Relaxed structures from a DFT study of anatase TiO2 with 1 Zn for Ti and 2 Ta for Ti in 16 formula units; lowest arrangement found, stress-free

They can include metastable forms, forms that only their symmetry keeps from distorting, and reference structures, such as a clean host or a free molecule. Many lattices were held, and may come from another functional. Learned potentials proposed many of the starting structures, and made any amorphous part.

A crystal, started in the anatase structure (Ta2Ti13ZnO32), loosely relaxed in PBEsol with the lattice free:
{"group": "Pm", "cell": {"a": 7.583, "b": 7.564, "c": 9.691, "beta": 90.01}, "sites": [["O", "1a", 0.0016, 0, 0.5453], ["O", "1a", 0.0018, 0, 0.9561], ["O", "1a", 0.2491, 0, 0.2939], ["O", "1a", 0.2503, 0, 0.7067], ["O", "1a", 0.4953, 0, 0.9575], ["O", "1a", 0.4978, 0, 0.5459], ["O", "1a", 0.7484, 0, 0.2866], ["O", "1a", 0.7492, 0, 0.7073], ["O", "1b", 0.0008, 0.5, 0.9605], ["O", "1b", 0.0089, 0.5, 0.5505], ["O", "1b", 0.2469, 0.5, 0.2933], ["O", "1b", 0.249, 0.5, 0.713], ["O", "1b", 0.4918, 0.5, 0.5472], ["O", "1b", 0.4969, 0.5, 0.9618], ["O", "1b", 0.75, 0.5, 0.268], ["O", "1b", 0.7536, 0.5, 0.7222], ["O", "2c", 0.0008, 0.2467, 0.2045], ["O", "2c", 0.0024, 0.2494, 0.7951], ["O", "2c", 0.2485, 0.2493, 0.0436], ["O", "2c", 0.2492, 0.2481, 0.4547], ["O", "2c", 0.4971, 0.2475, 0.2053], ["O", "2c", 0.4981, 0.2475, 0.7963], ["O", "2c", 0.7491, 0.2462, 0.0391], ["O", "2c", 0.7502, 0.247, 0.4463], ["Ta", "1a", 0.7501, 0, 0.4952], ["Ta", "1b", 0.5048, 0.5, 0.7484], ["Ti", "1a", 0.0026, 0, 0.7568], ["Ti", "1a", 0.2491, 0, 0.4982], ["Ti", "1a", 0.4961, 0, 0.7553], ["Ti", "1b", 0.0012, 0.5, 0.7482], ["Ti", "1b", 0.2452, 0.5, 0.4985], ["Ti", "2c", 0.2463, 0.2501, 0.2497], ["Ti", "2c", 0.4976, 0.2487, 0.0077], ["Ti", "2c", 0.7513, 0.2568, 0.2444], ["Ti", "2c", 0.9991, 0.2526, 0.9993], ["Zn", "1b", 0.7538, 0.5, 0.4948]]}

A crystal, started in the anatase structure (Ta2Ti13ZnO32), loosely relaxed in PBEsol with the lattice free:
{"group": "C2", "cell": {"a": 10.722, "b": 10.723, "c": 9.669, "beta": 90.04}, "sites": [["O", "4c", 0.0006, 0.4994, 0.7931], ["O", "4c", 0.0011, 0.2518, 0.7049], ["O", "4c", 0.0018, 0.7474, 0.7057], ["O", "4c", 0.0024, 0.9975, 0.7766], ["O", "4c", 0.1241, 0.6233, 0.0451], ["O", "4c", 0.1242, 0.6246, 0.4556], ["O", "4c", 0.1243, 0.376, 0.5426], ["O", "4c", 0.1243, 0.3749, 0.9542], ["O", "4c", 0.1261, 0.8736, 0.5403], ["O", "4c", 0.1263, 0.1262, 0.461], ["O", "4c", 0.1292, 0.8688, 0.9498], ["O", "4c", 0.1293, 0.1275, 0.0466], ["O", "4c", 0.2477, 0.4986, 0.2937], ["O", "4c", 0.2478, 0.4993, 0.7048], ["O", "4c", 0.2486, 0.7507, 0.2073], ["O", "4c", 0.2491, 0.2506, 0.213], ["Ta", "4c", 0.123, 0.1215, 0.2486], ["Ti", "2a", 0, 0.5003, 0], ["Ti", "2b", 0, 0.2547, 0.5], ["Ti", "2b", 0, 0.7503, 0.5], ["Ti", "4c", 0.1229, 0.6255, 0.2505], ["Ti", "4c", 0.1255, 0.8725, 0.7513], ["Ti", "4c", 0.126, 0.3759, 0.7523], ["Ti", "4c", 0.2474, 0.7509, 0.0022], ["Ti", "4c", 0.2494, 0.4982, 0.4922], ["Zn", "2a", 0, 0.9948, 0]]}

A crystal, started in the anatase structure (32 O, 2 Ta, 13 Ti and 1 Zn atoms), loosely relaxed in PBEsol with the lattice free:
48
Lattice="7.5696 0.0004 -0.0006 0.0005 7.5928 0.0016 -0.0006 0.0021 9.6706" pbc="T T T"
O 0.018 1.805 0.416
O 3.792 1.861 0.386
O 0.03 5.727 0.419
O 3.787 5.667 0.372
O 3.793 7.566 1.941
O 3.788 3.756 1.952
O 0.002 7.553 2.014
O 0.004 3.782 2.11
Ti 3.761 5.642 2.294
Ti 0.044 5.66 2.288
Ta 0.009 1.894 2.379
Ti 3.789 1.873 2.355
O 1.923 1.846 2.821
O 5.66 1.849 2.827
O 1.911 5.676 2.785
O 5.679 5.675 2.78
O 0.002 1.85 4.428
O 3.796 1.85 4.389
O 0.024 5.681 4.391
O 3.781 5.682 4.353
Ti 1.903 5.653 4.803
Ta 5.689 5.654 4.791
Ti 1.927 1.879 4.869
Ti 5.65 1.869 4.863
O 1.928 3.77 5.168
O 5.657 3.753 5.189
O 1.907 7.555 5.218
O 5.674 7.567 5.231
O 5.672 1.849 6.801
O 1.932 1.854 6.783
O 1.93 5.672 6.769
O 5.676 5.675 6.805
Ti 1.908 3.775 7.227
Ti 1.912 7.544 7.197
Ti 5.749 3.75 7.312
Ti 5.683 7.574 7.282
O 0.021 3.764 7.414
O 3.8 3.76 7.574
O 0.018 7.553 7.634
O 3.793 7.558 7.633
O 1.954 3.767 9.134
O 5.643 3.761 9.166
O 1.916 7.566 9.2
O 5.68 7.568 9.207
Zn 0.027 3.779 9.576
Ti 3.774 3.757 9.563
Ti 0.031 7.553 9.612
Ti 3.777 7.578 9.637

A crystal, started in the anatase structure (Ta2Ti13ZnO32), loosely relaxed in PBEsol with the lattice free:
{"group": "Pm", "cell": {"a": 7.589, "b": 7.571, "c": 9.675, "beta": 90.04}, "sites": [["O", "1a", 0.2434, 0, 0.9732], ["O", "1a", 0.2491, 0, 0.52], ["O", "1a", 0.5003, 0, 0.2114], ["O", "1a", 0.5055, 0, 0.7972], ["O", "1a", 0.7484, 0, 0.9636], ["O", "1a", 0.7498, 0, 0.5425], ["O", "1a", 0.9883, 0, 0.8011], ["O", "1a", 0.9971, 0, 0.2121], ["O", "1b", 0.2497, 0.5, 0.9555], ["O", "1b", 0.2509, 0.5, 0.5365], ["O", "1b", 0.4987, 0.5, 0.7934], ["O", "1b", 0.5011, 0.5, 0.2064], ["O", "1b", 0.7459, 0.5, 0.9547], ["O", "1b", 0.7476, 0.5, 0.542], ["O", "1b", 0.9965, 0.5, 0.7917], ["O", "1b", 0.9966, 0.5, 0.2078], ["O", "2c", 0.2467, 0.2558, 0.6988], ["O", "2c", 0.2486, 0.2541, 0.2898], ["O", "2c", 0.499, 0.2534, 0.0452], ["O", "2c", 0.5, 0.2524, 0.4564], ["O", "2c", 0.7476, 0.2508, 0.7043], ["O", "2c", 0.7485, 0.2508, 0.2947], ["O", "2c", 0.9947, 0.2491, 0.0459], ["O", "2c", 0.9974, 0.2519, 0.4567], ["Ta", "1a", 0.4926, 0, 0.9992], ["Ta", "1b", 0.9988, 0.5, 0.9995], ["Ti", "1a", 0.7508, 0, 0.7485], ["Ti", "1a", 0.9964, 0, 0.9976], ["Ti", "1b", 0.2509, 0.5, 0.7369], ["Ti", "1b", 0.4975, 0.5, 0.9992], ["Ti", "1b", 0.7435, 0.5, 0.7423], ["Ti", "2c", 0.0001, 0.2453, 0.2574], ["Ti", "2c", 0.2486, 0.2447, 0.5032], ["Ti", "2c", 0.4965, 0.2531, 0.2574], ["Ti", "2c", 0.7487, 0.2485, 0.4989], ["Zn", "1a", 0.2437, 0, 0.7451]]}

A crystal, started in the anatase structure (Ta2Ti13ZnO32), loosely relaxed in PBEsol with the lattice free:
{"group": "Pm", "cell": {"a": 7.575, "b": 7.572, "c": 9.698, "beta": 90.04}, "sites": [["O", "1a", 0.0012, 0, 0.7959], ["O", "1a", 0.0012, 0, 0.2141], ["O", "1a", 0.2509, 0, 0.9583], ["O", "1a", 0.2518, 0, 0.5452], ["O", "1a", 0.4976, 0, 0.7971], ["O", "1a", 0.4976, 0, 0.208], ["O", "1a", 0.748, 0, 0.9587], ["O", "1a", 0.7484, 0, 0.5423], ["O", "1b", 0.0001, 0.5, 0.23], ["O", "1b", 0.2522, 0.5, 0.9462], ["O", "1b", 0.2533, 0.5, 0.5395], ["O", "1b", 0.4988, 0.5, 0.208], ["O", "1b", 0.4993, 0.5, 0.7867], ["O", "1b", 0.7466, 0.5, 0.9456], ["O", "1b", 0.7475, 0.5, 0.5372], ["O", "1b", 0.9992, 0.5, 0.7681], ["O", "2c", 0.0003, 0.2464, 0.462], ["O", "2c", 0.2505, 0.2481, 0.2958], ["O", "2c", 0.2515, 0.2477, 0.7051], ["O", "2c", 0.4992, 0.2475, 0.4565], ["O", "2c", 0.4996, 0.2489, 0.0463], ["O", "2c", 0.7461, 0.2498, 0.7034], ["O", "2c", 0.7485, 0.2483, 0.2949], ["O", "2c", 0.9994, 0.2445, 0.0524], ["Ta", "1a", 0.7507, 0, 0.751], ["Ta", "1b", 0.4989, 0.5, 0.9947], ["Ti", "1a", 0.0026, 0, 0.0144], ["Ti", "1a", 0.2484, 0, 0.7492], ["Ti", "1a", 0.4936, 0, 0.0069], ["Ti", "1b", 0.2446, 0.5, 0.7443], ["Ti", "1b", 0.7597, 0.5, 0.7454], ["Ti", "2c", 0.0008, 0.2558, 0.2471], ["Ti", "2c", 0.2472, 0.2496, 0.5009], ["Ti", "2c", 0.4961, 0.2493, 0.2583], ["Ti", "2c", 0.7545, 0.2531, 0.4926], ["Zn", "1b", 0.9997, 0.5, 0.0006]]}

A crystal, started in the anatase structure (Ta2Ti13ZnO32), relaxed in PBEsol with the lattice free:
{"group": "P-4m2", "cell": {"a": 7.564, "c": 9.716}, "sites": [["O", "2e", 0, 0, 0.2685], ["O", "2f", 0.5, 0.5, 0.2945], ["O", "2g", 0, 0.5, 0.2866], ["O", "2g", 0, 0.5, 0.7065], ["O", "4j", 0, 0.2527, 0.4456], ["O", "4j", 0, 0.2533, 0.0382], ["O", "4k", 0.2521, 0.5, 0.5451], ["O", "4k", 0.2526, 0.5, 0.9567], ["O", "8l", 0.2515, 0.2526, 0.2036], ["Ta", "2g", 0, 0.5, 0.4942], ["Ti", "1c", 0.5, 0.5, 0.5], ["Ti", "4h", 0.2488, 0.2488, 0], ["Ti", "4j", 0, 0.2426, 0.2446], ["Ti", "4k", 0.2523, 0.5, 0.757], ["Zn", "1d", 0, 0, 0.5]]}

A crystal, started in the anatase structure (Ta2Ti13ZnO32), relaxed in r2SCAN+rVV10 with the lattice free:
{"group": "P-4m2", "cell": {"a": 7.576, "c": 9.675}, "sites": [["O", "2e", 0, 0, 0.2689], ["O", "2f", 0.5, 0.5, 0.2938], ["O", "2g", 0, 0.5, 0.2861], ["O", "2g", 0, 0.5, 0.7072], ["O", "4j", 0, 0.253, 0.4468], ["O", "4j", 0, 0.2532, 0.0378], ["O", "4k", 0.2521, 0.5, 0.5443], ["O", "4k", 0.2525, 0.5, 0.9572], ["O", "8l", 0.2514, 0.2523, 0.2044], ["Ta", "2g", 0, 0.5, 0.4944], ["Ti", "1c", 0.5, 0.5, 0.5], ["Ti", "4h", 0.2486, 0.2486, 0], ["Ti", "4j", 0, 0.2423, 0.2454], ["Ti", "4k", 0.2523, 0.5, 0.7569], ["Zn", "1d", 0, 0, 0.5]]}

A crystal, started in the anatase structure (Ta2Ti13ZnO32), relaxed in LDA with the lattice free:
{"group": "P-4m2", "cell": {"a": 7.507, "c": 9.631}, "sites": [["O", "2e", 0, 0, 0.2686], ["O", "2f", 0.5, 0.5, 0.294], ["O", "2g", 0, 0.5, 0.2863], ["O", "2g", 0, 0.5, 0.7074], ["O", "4j", 0, 0.2519, 0.4461], ["O", "4j", 0, 0.2533, 0.0379], ["O", "4k", 0.2525, 0.5, 0.5454], ["O", "4k", 0.2526, 0.5, 0.9573], ["O", "8l", 0.2515, 0.2529, 0.2039], ["Ta", "2g", 0, 0.5, 0.4946], ["Ti", "1c", 0.5, 0.5, 0.5], ["Ti", "4h", 0.2489, 0.2489, 0], ["Ti", "4j", 0, 0.2427, 0.2445], ["Ti", "4k", 0.2524, 0.5, 0.757], ["Zn", "1d", 0, 0, 0.5]]}
